Calculated properties

compound & symmetry & functional & result \\
\hline
Ti$_{4}$Zn & I4/mmm & r2SCAN+D3(BJ)-ATM & N(E) within ~0.2 eV of E$_{F}$ 1.215 states/eV per atom \\
SrVZnF$_{6}$ & P312 & r2SCAN & net magnetic moment μ 0.3 μB per atom \\
SrSnTeO$_{6}$ & P312 & B3LYP & computed minimum direct energy gap 4.954 eV \\
VW2CN2 & C2 & HSE06 & lowest optical phonon frequency at Γ (imaginary shown as negative) 224.4 1/cm \\